Within SevenNet-l3i5 (machine-learned potential), Fe4NaSb12 skutterudite (under biaxial strain of +4.5% in the (001) plane, other dimensions fixed) is found to have an E_strain of 45.17 meV atom⁻¹ and a ⟨σ∥⟩ (tension positive) of 6.157 GPa. ordered AlAs0.5Sb0.5 [R3m, No. 160] (+2.4% biaxial strain parallel to (10-10)) was studied in SevenNet-0 (machine-learned potential), where its E_strain equals 8.215 meV atom⁻¹ and its ⟨σ∥⟩ (tension positive) equals 2.047 GPa. Within SevenNet-0 (machine-learned potential), Ge2HfN4 [Cc, No. 9] (+1.5% biaxial strain parallel to (100)) is found to have an E_strain of 4.992 meV atom⁻¹ and a ⟨σ∥⟩ (tension positive) of 4.307 GPa. ordered Si0.5Ge0.5 [R3m, No. 160] (-0.5% biaxial strain parallel to (0001)) was studied in GFN1-xTB (tight binding), where its E_strain equals 0.577 meV atom⁻¹ and its ⟨σ∥⟩ (tension positive) equals -0.806 GPa. ordered Ba0.5Ca0.5F2 [P4/mmm, No. 123] (+2% biaxial strain parallel to (001)) was studied in MACE-MPA-0 (machine-learned potential), where its E_strain equals 4.882 meV atom⁻¹ and its ⟨σ∥⟩ (tension positive) equals 2.203 GPa. wurtzite CdSe [P63mc] (-1.5% uniaxial strain along [0001]) was studied in bond-order (force field), where its E_strain equals 1.200 meV atom⁻¹ and its σ (uniaxial, tension positive) equals -1.005 GPa. AlAsIn2Sb2 [P3m1, No. 156] (+2% biaxial strain parallel to (0001)) was studied in r²SCAN+rVV10, where its E_strain equals 8.077 meV atom⁻¹ and its ⟨σ∥⟩ (tension positive) equals 2.046 GPa. Within MACE-MPA-0 (machine-learned potential), AlB2GaN4 [Cm, No. 8] (ε = +3% along [001], all other strain components zero) is found to have an E_strain of 10.38 meV atom⁻¹ and a σ (uniaxial, tension positive) of 13.03 GPa. Within PET-OMat-S+D3(BJ) (machine-learned potential), BaSrTi2O6 (BST50) [Fm-3m, No. 225] (under biaxial strain of +1.5% in the (110) plane, other dimensions fixed) is found to have an E_strain of 7.100 meV atom⁻¹ and a ⟨σ∥⟩ (tension positive) of 5.855 GPa. Within PET-OMAD-S (machine-learned potential), As3BIn2 [P3m1, No. 156] (under biaxial strain of +3% in the (0001) plane, other dimensions fixed) is found to have an E_strain of 16.57 meV atom⁻¹ and a ⟨σ∥⟩ (tension positive) of 3.571 GPa. Ba2Zn3As2O2 [I4/mmm] (+3% biaxial strain in the (100) plane, other dimensions held) was studied in PET-MAD-S 1.6 (machine-learned potential), where its E_strain equals 14.76 meV atom⁻¹ and its ⟨σ∥⟩ (tension positive) equals 3.815 GPa. delafossite CuO2Rh (+3.6% biaxial strain parallel to (0001)) was studied in PET-OMAD-S (machine-learned potential), where its E_strain equals 15.78 meV atom⁻¹ and its ⟨σ∥⟩ (tension positive) equals 6.261 GPa. SrCa6Cd [P4/mmm] (+1.6% biaxial strain in the (001) plane) was studied in PET-OMat-S (machine-learned potential) (remark: doubtful: it relaxed to a cell whose proportions differ from the given one's by over 8%), where its E_strain equals 0.605 meV atom⁻¹ and its ⟨σ∥⟩ (tension positive) equals 0.140 GPa. WMoS2Se2 [P-6m2] (-1% biaxial strain in the (0001) plane) was studied in rev-vdW-DF2, where its E_strain equals 3.049 meV atom⁻¹ and its ⟨σ∥⟩ (tension positive) equals -2.558 GPa. Within EAM (force field), Fe4Co5Ni [P4/mmm] (-3% uniaxial strain along [100]) is found to have an E_strain of 1.679 meV atom⁻¹ and a σ (uniaxial, tension positive) of -1.623 GPa. Within PET-OMat-S (machine-learned potential), BaFe2P2 [I4/mmm, No. 139] (-2% biaxial strain parallel to (100)) is found to have an E_strain of 8.222 meV atom⁻¹ and a ⟨σ∥⟩ (tension positive) of -3.646 GPa.